Calculations on the initial uptake of MoCl5 after the inhibitor acetylacetone (enol) (100 Pa; a layer with a one-molecule gap in each cell wherever it stays) on bare Pt(111) as against amorphous SiO₂ with 4.1 × 10¹⁴ OH/cm² (P_prec = 10 Pa) with transition-state theory on optB88-vdW//r²SCAN+rVV10 (no better than guessing on published processes) (remark: r2SCAN+rVV10 missed its lab check on sticking probabilities; first steps on ideal surfaces, not a film's selectivity; one patch of a glass that a learned potential made; the limits are for a further step that takes 1 s or no time; the slab has a lower form; this approach missed its lab check on selectivity; uptake on Pt(111) may be too high; uptake on SiO2 may be too low) yield a lower bound on the orders of magnitude by which uptake is faster on Pt(111) than on SiO₂ at 400 °C of -0.7, a lower bound on the orders of magnitude by which uptake is faster on Pt(111) than on SiO₂ at 550 °C of -3.1, an upper limit of the common logarithm of the uptake rate on Pt(111) divided by that on SiO₂, 400 °C of 0.4 and an upper limit of the common logarithm of the uptake rate on Pt(111) divided by that on SiO₂, 550 °C of 1.0.